Computed values

[hybrid DFT (HSE06)] La₂TeH₄ [R-3m], phosphorus incorporated on the tellurium sublattice, x_P = 25% (remark: doubtful: the cells may be in different spin or electronic states, so their differences needn't come from the stated change): calculated widest gap near the Fermi level = 1.924 eV, calculated gap between filled and empty levels = 0.000 eV
[PBEsol+U] Ag2AuGaF6 [C2/m], neutral F vacancy (2-fold site), 30-atom cell: calculated widest gap near the Fermi level = 0.657 eV, calculated gap between filled and empty levels = 0.000 eV